DFT results

AuBrF [Ibam] was studied in HSE06, where its theoretical bandgap equals 2.23 eV. Within r2SCAN, CsTa3O6(SeO3)2 [P-3m1] is found to have a theoretical bandgap of 3.16 eV. Ag₂F₄Li [I4̄2m] was studied in r2SCAN, where its theoretical bandgap equals 0.11 eV. BiBr₃La₂O₃ [Pmmn] was studied in r2SCAN, where its theoretical bandgap equals 3.91 eV. Within r2SCAN+rVV10, Bi₂O₈Pd₅ [P4̄m2] is found to have a theoretical bandgap of 0.21 eV. Within HSE06, Ba₂SnTe₃ [Imm2] is found to have a theoretical bandgap of 1.44 eV. Within HSE06, AuBa₂LiSb₂ [P6̄m2] is found to have a theoretical bandgap of 0.11 eV. KS₅SiTa [P1̄] was studied in HSE06, where its theoretical bandgap equals 1.61 eV.